First-principles data

Crystal; Space group; System; Theory; Remark; Result
the gas-phase ligand exchange GeH4 + AlI3 → GeH3I + AlHI2; -; -; transition-state theory with Eckart tunneling on PBE0-D3(BJ)//ωB97X-D3(BJ); not checked against measurements; "common logarithm of the high-pressure limiting rate coefficient in cm³ molecule⁻¹ s⁻¹ at 100 °C -23.5; common logarithm of the high-pressure limiting rate coefficient in cm³ molecule⁻¹ s⁻¹ at 200 °C -21.3; common logarithm of the high-pressure limiting rate coefficient in cm³ molecule⁻¹ s⁻¹ at 300 °C -19.9; common logarithm of the high-pressure limiting rate coefficient in cm³ molecule⁻¹ s⁻¹ at 400 °C -18.8"
interstitial H in amorphous In-W-Zn oxide (In:W:Zn = 3:1:2); -; 155-atom sample no. 4; r2SCAN + transition-state theory; "a learned potential made the glass; the activation energy is too high, to judge by measurements on In-Ga-Zn oxides"; "activation energy of diffusion for the defect in the +1 charge state, 100–400 °C 1.49 eV; log₁₀(D₀ / cm² s⁻¹) for charge state +1, 100–400 °C -2.1"
Ni on Ta's site in amorphous Ni50Ta50; -; mean over sites; RPBE on r2SCAN geometries; "the same calculation in r2SCAN missed its lab check; a learned potential made the glass; only 2 sites gave a value; sites were chosen for an easy hop of the host's atom"; ΔQ relative to Ta self-diffusion (ΔE_m − E_b, vacancy mechanism, E_b > 0 for attraction) 0.73 eV
monoclinic ZrO2; P21/c; Ir on Zr's site, net spin 0 μB at charge -1 and 1 μB at charge -2; DD-r2SCAN; "a lower electronic state was found; one charge is never the lowest (negative U); one vibration describes it poorly; the carrier changes its orbital on the way; from an extrapolated curve; such barriers missed their lab check, and real ones can be far lower"; Marcus activation energy for electron capture by the defect in charge state -1 0.18 eV
surface reaction SiH3Cl(ad) → SiH3(ad) + Cl(ad) on the Si termination of tetragonal WSi2(112) in the presence of preadsorbed Si (14.5 atoms per nm²); -; 1.24 nm² cell; optB88-vdW//rev-vdW-DF2; "the same calculation in rev-vdW-DF2 missed its lab check on clean surfaces' barriers; the search may have missed a lower arrangement of the layer"; "TS energy vs. gas-phase reactant -0.05 eV; coverage-induced shift of the transition-state energy from its clean-surface value, both relative to the gas phase 0.00 eV"
reaction Hf(CH3O)(MeCp)* → Hf(MeCp)* + CH3O* on Si-terminated HfSi(210) (axes b < c < a); -; -; r2SCAN+rVV10//rev-vdW-DF2; the same calculation in rev-vdW-DF2 missed its lab check; activation barrier relative to the adsorbed reactant 1.90 eV
CH3F on the Al/Cu-terminated (101) facet of the θ phase of CuAl2; -; -; detailed balance with unit sticking on optB88-vdW//rev-vdW-DF2; the same calculation in rev-vdW-DF2 missed its lab check on binding energies; "desorption rate constant at 200 °C, log10(k/s⁻¹) 11.7; desorption rate constant at 300 °C, log10(k/s⁻¹) 12.0; desorption rate constant at 400 °C, log10(k/s⁻¹) 12.2"
Rh(111) surface carrying 5.4 adsorbed bromine atoms per nm², with no termination before adsorption; -; 0.75 nm² cell; r2SCAN+rVV10; "from a provisional projection; r2SCAN+rVV10's magnetism here may be an artefact"; "initial-state average ICOHP of the back bonds to Rh left unbroken, for surface Rh that gains 1 added Br neighbors -1.27 eV; avg. ICOHP (Rh–Rh back bonds, intact), after modification, surface Rh bound to 1 added Br -1.21 eV"